{"formula": "clean (100) facet of the cubic polymorph of TaN (distorted structure)", "case": "surface Ta atom (bonded to 5 N, and to O of the adsorbate; 0.1 Å below the adsorbate-free surface's top heavy atom) beside reacted N2O (split into N2 (on Ta) and O (on Ta)), areal coverage of 0.65 per square nanometer", "xc": "RPBE ΔSCF on r²SCAN+rVV10 geometries", "remark": "its lab check passed, but had no case like this; the thin slab distorts; the surface is metastable, as it has a lower form; the slab is probably too thin, so it may be 0.4 eV off; other products may be lower", "Ta 4f7/2 relative binding energy (substrate line set to zero) [eV]": 0.50}